DFT results

TaC (F$\bar{4}$3m, No. 216) | DFT-LDA | DOS at the Fermi level: 0.357 states/eV per atom | Fermi-surface average of v$_{F}$: 7.016 10⁵ m/s
ZrHfN$_{2}$I$_{2}$, atomically thin sheet | DFT-LDA (remark: doubtful) | electron affinity: 4.41 eV
In2AlP2Sb (Imm2) | DFT (r2SCAN) | density ρ: 4.557 g cm⁻³ | mean distance to the closest neighbouring atom: 2.536 Å | length of lattice vector a: 4.202 Å | length of lattice vector b: 4.250 Å | cell length c: 17.97 Å | mean P-site bond distance (CN = 4): 2.540 Å
ordered AlP$_{0.25}$As$_{0.75}$ (Pmm2, No. 25), (001)-plane biaxial strain: -2.4% | DFT (PBEsol) | E$_{strained}$ − E$_{unstrained}$: 9.541 meV atom⁻¹ | mean in-plane stress (negative in compression): -2.910 GPa
Pt$_{2}$Fe$_{5}$Os (Cmmm, No. 65) | MACE-MPA-0 (machine-learned potential) | cell volume per atom: 13.3 Å3/atom
ordered ZnS$_{0.5}$Te$_{0.5}$ (P$\bar{4}$m2, No. 115), ε$_{biax}$ = -2.25% in the (110) plane, all other strains zero | DFT (PBE) (remark: without LO-TO splitting) | highest-frequency Γ mode without LO–TO splitting: 264 cm^-1
ZrS2 (Pca21), +1.5% uniaxial strain along [100] | RPBE | conduction-band effective mass: 0.80 m_0
SnSiO4 (Pmma), at 4.5 GPa | DFT (r2SCAN) | length of lattice vector a: 5.438 Å | length of lattice vector b: 5.616 Å | cell length c: 8.368 Å | density ρ: 2.739 g cm⁻³ | mean distance to the closest neighbouring atom: 1.687 Å | shortest O–neighbor distance in the first coordination shell: 1.590 Å
V$_{3}$WAs$_{4}$ (P$\bar{3}$m1, No. 164) | PET-MAD-S 1.6 (machine-learned potential) (remark: without LO-TO splitting) | highest-frequency Γ mode without LO–TO splitting: 345 cm^-1
AlFeN$_{2}$O$_{8}$ (C2, No. 5) | SCAN | net magnetic moment μ: 0.42 μB/atom
Nb$_{2}$BiAgO$_{6}$ (Pmm2, No. 25) | DFT (PBEsol) | calculated energy band gap: 0.22 eV
Cl<sub>4</sub>F<sub>2</sub>Na<sub>3</sub>Sc (No. 139), with the lattice vectors of Na<sub>3</sub>ScF<sub>2</sub>Br<sub>4</sub> | DFT (r2SCAN) (remark: doubtful) | hole effective mass (harmonic mean over directions): 4.447 m_0
Mn2CoCuSb2 (P-4m2), +3% biaxial strain parallel to (100) | DFT (PBEsol) | cell length c: 6.103 Å | density ρ: 7.605 g cm⁻³ | mean distance to the closest neighbouring atom: 2.527 Å | shortest Co–neighbor distance in the first coordination shell: 2.483 Å | first-shell Co bond distance (max.): 2.556 Å | ε$_{⊥}$ (normal to the (100) plane): -2.644 %
NaLaHfSnO6 (I-4), +1.6% uniaxial strain along [110], other dimensions held | DFT (r2SCAN) (remark: doubtful) | conduction-band effective mass: 0.79 m_0
PbNiCu$_{2}$S$_{4}$ (I$\bar{4}$, No. 82), under uniaxial strain of +1.6% in the [001] direction | DFT (PBEsol) | average DOS within approximately ±0.2 eV of the Fermi level: 0.703 states/eV per atom
Fe$_{6}$Ca$_{2}$BaO$_{12}$ (P$\bar{6}$, No. 174) | PBE+U | cell volume per atom: 11.5 Å3/atom
TlSrWNbO6 (F-43m) | DFT (r2SCAN) | average DOS within approximately ±0.2 eV of the Fermi level: 0.246 states/eV per atom
Ta$_{5}$ZrC$_{6}$ (P$\bar{3}$m1, No. 164) | DFT (r2SCAN) | calculated energy band gap: 0.00 eV
HgCd$_{2}$S$_{3}$ (Imm2, No. 44), (001)-plane biaxial strain: -2.25% | PBE+rVV10L | calculated smallest valence-to-conduction band gap at the same k-point: 0.476 eV
AlScMgO$_{4}$ (R3m, No. 160), in the unit cell of CdScAlO$_{4}$ | DFT (PBEsol) | hole effective mass (harmonic mean over directions): 1.408 m_0
CsSb2Se6 (Fd-3m), at 1.5 GPa | DFT (PBE) | length of lattice vector a: 13.38 Å | density ρ: 4.712 g cm⁻³ | mean distance to the closest neighbouring atom: 2.798 Å | shortest Se–neighbor distance in the first coordination shell: 2.677 Å | first-shell Se bond distance (max.): 2.677 Å | ΔV/V: -4.523 %
VW2MoSi8 (Cmmm) | SCAN | cell volume per atom: 13.1 Å3/atom
TiSnBa$_{2}$O$_{6}$ (Amm2, No. 38), under uniaxial strain of +3% in the [010] direction, other dimensions fixed | DFT (PBEsol) (remark: doubtful) | E$_{strained}$ − E$_{unstrained}$: 8.461 meV atom⁻¹
ordered Sn$_{0.2}$Si$_{0.8}$C (P3m1, No. 156), under uniaxial strain of +2% in the [0001] direction | HSE06@PBE | calculated energy band gap: 1.67 eV